Simulation summary

compound & space group & theory & remark & result \\
\hline
R3m NiS(11-20) on P-421m BaTe3(100) & - & r2SCAN+rVV10 & - & shortest distance across the interface 2.57 angstrom; interface dipole potential 0.823 eV \\
GaN/Al0.375Ga0.625N interface, (0001) orientation, at the in-plane lattice constant of Al0.375Ga0.625N & - & HSE06 + spin-orbit coupling & - & conduction band offset (Al0.375Ga0.625N relative to GaN) 0.426 eV; calculated bandgap of GaN 3.28 eV; calculated bandgap of Al0.375Ga0.625N 4.03 eV \\
ScTaO4(110) [P2/c] on a MgSe2(110) [Pa-3] substrate & - & r2SCAN+rVV10 with HSE06 band edges & - & valence band offset (ScTaO4 relative to MgSe2) -2.45 eV; conduction band offset (ScTaO4 relative to MgSe2) 0.678 eV \\
CoAl2O4(100) [Fd-3m] on a Si(100) [Fd-3m] substrate, fit 2 & - & r2SCAN+rVV10 with HSE06 band edges & - & valence band offset (CoAl2O4 relative to Si) -2.47 eV; conduction band offset (CoAl2O4 relative to Si) 1.50 eV \\
ZnSe0.6875Te0.3125/In0.625Al0.1875Ga0.1875P interface, (110) orientation, at the in-plane lattice constant of Zn0.5Mg0.5Se & - & HSE06 + spin-orbit coupling & this method failed a lab check: barrier for electrons & conduction band offset (In0.625Al0.1875Ga0.1875P relative to ZnSe0.6875Te0.3125) -0.0808 eV \\
MgO(100) [Fm-3m] on C(111) [Fd-3m] & - & r2SCAN+rVV10 & - & shortest distance across the interface 1.48 angstrom \\
Pm-3m PbTiO3(100) on I41/amd TiO2(112) & - & r2SCAN+rVV10 & - & work of separation (WoS) 0.944 J/m^2; shortest distance across the interface 2.12 angstrom; interface dipole potential 0.545 eV \\
Fm-3m Ni(110) on I-42m Cu2CdSiTe4(110) & - & r2SCAN+rVV10 & this method failed a lab check: work of separation & work of separation (WoS) 2.52 J/m^2 \\
In0.25Al0.5625Ga0.1875Sb/InAs interface, (001) orientation, at the in-plane lattice constant of Al0.875Ga0.125Sb & - & HSE06 + spin-orbit coupling & - & conduction band offset (InAs relative to In0.25Al0.5625Ga0.1875Sb) -1.38 eV; valence band offset (In0.25Al0.5625Ga0.1875Sb relative to InAs) 0.368 eV; calculated bandgap of In0.25Al0.5625Ga0.1875Sb 1.20 eV; calculated bandgap of InAs 0.187 eV \\
SnTe(110) [Fm-3m] on Cs2HgO2(001) [I4/mmm], fit 2 & - & r2SCAN+rVV10 & - & work of separation (WoS) 0.391 J/m^2; shortest distance across the interface 2.13 angstrom; interface dipole potential 3.26 eV \\
RbTbSe2(10-14) [R-3m] on SiC(110) [F-43m] & - & r2SCAN+rVV10 & - & work of separation (WoS) 1.36 J/m^2; shortest distance across the interface 2.41 angstrom; interface dipole potential -2.04 eV \\
AlSb(110) [F-43m] on BaZnOS(110) [Cmcm] & - & r2SCAN+rVV10 & - & work of separation (WoS) 1.20 J/m^2; shortest distance across the interface 1.72 angstrom; interface dipole potential 0.775 eV \\
Au3In & Pmmn & r²SCAN & - & shear modulus 19 GPa; Young's modulus E 53 GPa \\
Fm-3m BaS(100) on Cmce P(010) & - & r2SCAN+rVV10 with HSE06 band edges & - & valence band offset (BaS relative to P) -0.825 eV; conduction band offset (BaS relative to P) 1.85 eV \\
Al6NbZr & P4/mmm & r²SCAN & - & average volume per atom 16.6 Å³ per atom \\
Y3Ge4(001) [Cmcm] on BaNbO3(100) [Pm-3m] & - & r2SCAN+rVV10 & - & work of separation (WoS) 1.87 J/m^2; shortest distance across the interface 2.36 angstrom; work function of Y3Ge4 minus that of BaNbO3 0.470 eV \\
ScAlN2(010) [Pmc21] [wurtzite (10-10)] on a Ba2BiSbO6(11-20) [R-3] substrate & - & r2SCAN+rVV10 with HSE06 band edges & - & valence band offset (ScAlN2 relative to Ba2BiSbO6) 0.0659 eV; conduction band offset (ScAlN2 relative to Ba2BiSbO6) 1.57 eV \\
1L WSSe (Se side down) in contact with Ru(11-20) & - & r2SCAN+rVV10 with HSE06 band edges & this method failed a lab check: a barrier's change between two contacts, against spectra & n-type Schottky barrier height 1.05 eV; p-type Schottky barrier height 0.884 eV \\
Ba3V2O8(0001) [R-3m] on a SrAl4O7(110) [C2/c] substrate & - & r2SCAN+rVV10 with HSE06 band edges & - & valence band offset (Ba3V2O8 relative to SrAl4O7) 0.0308 eV; conduction band offset (Ba3V2O8 relative to SrAl4O7) -0.219 eV \\
Li(100) [Im-3m] on NiAs(10-11) [P63/mmc], fit 4 & - & r2SCAN+rVV10 & - & work of separation (WoS) 2.20 J/m^2; shortest distance across the interface 2.45 angstrom; work function of Li minus that of NiAs -1.93 eV \\
F-43m CuBr(100) on Fd-3m ZnGa2O4(100), fit 2 & - & r2SCAN+rVV10 & - & work of separation (WoS) 1.17 J/m^2; shortest distance across the interface 1.92 angstrom; interface dipole potential 0.101 eV \\
Hf5Si3 on Ge(001) & - & r²SCAN & - & interface energy E_int 0.599 J/m^2 \\
Fm-3m LaN(100) on Fd-3m Si(110), fit 4 & - & r2SCAN+rVV10 & - & work of separation (WoS) 1.43 J/m^2; shortest distance across the interface 1.76 angstrom; interface dipole potential -2.80 eV \\
WS2 on SnS2 & - & r2SCAN+rVV10 & - & interfacial binding energy (Eb) 15.0 meV Å⁻²; interlayer distance d 3.41 angstrom; interface dipole energy 0.00948 eV \\